First-principles data

Task: estimate the HISS result for a Ga dangling bond back-bonded to three N atoms near the interface of SiO₂ on the polar faces of Al₀.₂₅Ga₀.₇₅N (0.6 Å into the Al0.25Ga0.75N from interface 1, the metal face, (0001), of Al0.25Ga0.75N against SiO2, total charge 0, reaction: among the atoms of Ga-H + HCl, a step that breaks Ga-O, Ga-H and Cl-H and forms Al-Cl and H-H) (remark: one path at one site in one model; a more direct path may be much lower; an end point may not be fully relaxed; may include a change elsewhere in the stack; the climb out of an intermediate well exceeds this barrier; more than one step, with one saddle converged; not checked against measurements).
Answer: E_a (forward) 0.15 eV

Q: What does RPBE give for a silicon dangling bond backed by two Si and one Ge near the interface of SiO₂ on Si₀.₇₅Ge₀.₂₅(110) biaxially strained to Si (0.8 Å into the Si0.75Ge0.25 from interface 2, total charge 0, reaction: Si-H → bare Si + H in a nearby bond) (remark: one path at one site in one model; more than one step, with one saddle converged; the same calculation in HSE06 missed its lab check)?
A: The E_a (forward) is 2.42 eV.

Q: What does HISS give for oxygen vacancy near the Al₂O₃/Al₀.₂₅Ga₀.₇₅N(0001) interface (1.1 Å into the amorphous Al2O3 from interface 1, the Ga face, (0001), of Al0.25Ga0.75N against Al2O3, total charge +2, reaction: H in the O vacancy + H on a nearby anion → the vacancy + H2) (remark: one path at one site in one model; the reactants have a lower arrangement; not checked against measurements)?
A: The E_a (forward) is 0.59 eV and the reaction energy is 0.37 eV.

Q: What does LC-ωPBE give for a Si dangling bond (backed by two Ge and one O) near the interface of HfO2/SiO2 on Si0.75Ge0.25(001) strained to Si (0.4 Å into the Si0.75Ge0.25 from interface 4, the lower (001) face of Si0.75Ge0.25 against SiO2, total charge 0, reaction: Si• + HF → Si-F + H) (remark: one path at one site in one model; the molecule starts bonded to another atom; the released atom ends up bonded, not free; an end point may not be fully relaxed; more than one step, with one saddle converged; the path dips below its start; not checked against measurements)?
A: The E_a (forward) is 1.51 eV.

Q: What does r2SCAN+rVV10 give for missing O atom near the interface of a HfO₂ film on Si(001) (2.7 Å into the amorphous HfO2 from interface 1, the upper (001) face of Si against HfO2, total charge 0, reaction: the O vacancy + H2 → 2 H on its cations) (remark: one path at one site in one model; the start was held apart, and is no minimum; the H2 is bound to the site; a doubtful saddle; no saddle lies above both ends; not checked against measurements)?
A: The E_a (forward) is 0.00 eV.

Task: estimate the HISS result for an N dangling bond (backed by two Si) near the interface of Si3N4 on GaN(1-100) (3.1 Å into the amorphous Si3N4 from interface 1, total charge 0, reaction: N• + H2 → N-H + H) (remark: one path at one site in one model; not checked against measurements).
Answer: E_a (forward) 0.28 eV, reverse energy barrier 0.89 eV and reaction energy -0.60 eV

Task: estimate the RPBE result for an O-site vacancy near the SiO₂ (nitrided)/SiC (4H, polar faces) interface (5.6 Å into the amorphous SiO2 from interface 1, the Si face, (0001), of 4H-SiC against nitrided SiO2, total charge 0, reaction: Si-Si + H2O → Si-OH + H-Si) (remark: one path at one site in one model; may include a change elsewhere in the stack; not checked against measurements).
Answer: E_a (forward) 0.98 eV, reverse energy barrier 3.05 eV and reaction energy -2.07 eV

Q: What does r2SCAN meta-GGA give for O vacancy near the amorphous Al₂O₃/amorphous SiO₂ interface (0.9 Å into the amorphous SiO2 from interface 1, total charge +1, reaction: Si-H-Si → Si-Si + H on a nearby anion) (remark: one path at one site in one model; not checked against measurements)?
A: The E_a (forward) is 1.24 eV, the reverse energy barrier is 1.04 eV and the reaction energy is 0.20 eV.

Task: estimate the HISS result for a regular Si-O bond near the interface of HfSiO4 on Si(001) (0.1 Å into the Si from interface 1, the upper (001) face of Si against HfSiO4, total charge 0, reaction: among the atoms of Si-O + H2O, a step that breaks O-H and forms Si-O and O-H) (remark: one path at one site in one model; a more direct path may be much lower; not checked against measurements).
Answer: E_a (forward) 1.65 eV and reverse energy barrier 0.39 eV

Q: What does r2SCAN+rVV10 give for a threefold-coordinated Ge with a dangling bond, bonded to two Ge and one Si, near the interface of SiO₂ on strain-relaxed Si₀.₂₅Ge₀.₇₅(001) (0.5 Å into the Si0.25Ge0.75 from interface 2, total charge 0, reaction: Ge-H + H2O → Ge-OH + H2) (remark: one path at one site in one model; not checked against measurements)?
A: The E_a (forward) is 2.07 eV.

Q: What does RPBE give for missing O atom near the interface of a SiO₂ film on Si(110) (0.1 Å into the Si from interface 1, total charge 0, reaction: Si-Si + H2 → Si-H + H-Si) (remark: one path at one site in one model; not checked against measurements)?
A: The E_a (forward) is 2.20 eV, the reverse energy barrier is 2.30 eV and the reaction energy is -0.10 eV.

Task: estimate the HISS result for oxygen vacancy near the Al₂O₃/GaN(0001) interface (4.8 Å into the amorphous Al2O3 from interface 1, the Ga face, (0001), of GaN against Al2O3, total charge +2, reaction: H in the O vacancy + H on a nearby anion → the vacancy + H2) (remark: one path at one site in one model; not checked against measurements).
Answer: E_a (forward) 1.30 eV, reverse energy barrier 0.41 eV and reaction energy 0.89 eV

Q: What does RPBE give for an As dangling bond, one As, one Ga and one In backbond, near the Al₂O₃/In₀.₅Ga₀.₅As(001) interface with As-terminated In₀.₅Ga₀.₅As (1.3 Å into the In0.5Ga0.5As from interface 1, the upper As-terminated (001) face of In0.5Ga0.5As against Al2O3, total charge 0, reaction: As• + NH3 → As-NH2 + H) (remark: one path at one site in one model; the released atom ends up bonded, not free; an end point may not be fully relaxed; may include a change elsewhere in the stack; more than one step, with one saddle converged; not checked against measurements)?
A: The E_a (forward) is 2.90 eV.

Task: estimate the RPBE result for an O vacancy near the interface of SiO2 on the polar faces of GaN (1.1 Å into the amorphous SiO2 from interface 2, the N face, (000-1), of GaN against SiO2, total charge 0, reaction: Si-Si + a free H atom → Si• + H-Si, or a bridge of H) (remark: one path at one site in one model; not checked against measurements).
Answer: E_a (forward) 0.43 eV, reverse energy barrier 1.42 eV and reaction energy -0.99 eV

Q: What does HISS give for a Si dangling bond (backed by two Si and one Ge, a centre of the Pb family) near the interface of SiO₂/Si₀.₅Ge₀.₅(001) interface with the Si₀.₅Ge₀.₅ strained to Si (0.9 Å into the Si0.5Ge0.5 from interface 1, total charge 0, reaction: Si-H → H in one of that atom's back bonds) (remark: one path at one site in one model; the same calculation in HSE06 missed its lab check)?
A: The E_a (forward) is 1.95 eV, the reverse energy barrier is 0.15 eV and the reaction energy is 1.80 eV.

Task: estimate the RPBE result for missing O atom near the interface of a SiO₂ film on Ge(001) (0.5 Å into the amorphous SiO2 from interface 1, total charge 0, reaction: Si-Ge + H2 → Si-H + H-Ge) (remark: one path at one site in one model; an end point may not be fully relaxed; may include a change elsewhere in the stack; more than one step, with one saddle converged; the path dips below its start; the reactants have a lower arrangement; not checked against measurements).
Answer: E_a (forward) 1.06 eV

Q: What does HSE06+D3(BJ) give for V_O near the interface of amorphous SiO₂ deposited on monolayer MoS₂ (4.5 Å into the amorphous SiO2 from interface 1, total charge 0, reaction: Si-Si + H2O → Si-OH + H-Si) (remark: one path at one site in one model; may include a change elsewhere in the stack; the reactants have a lower arrangement; not checked against measurements)?
A: The E_a (forward) is 2.23 eV.

Q: What does RPBE give for a regular Si-N bond near the interface of Si₃N₄ on Si(001) (1.7 Å into the amorphous Si3N4 from interface 2, total charge 0, reaction: among the atoms of Si-N + H2, a step that breaks H-H and forms Si-H and N-H) (remark: one path at one site in one model; a more direct path may be much lower; not checked against measurements)?
A: The E_a (forward) is 2.27 eV and the reverse energy barrier is 1.18 eV.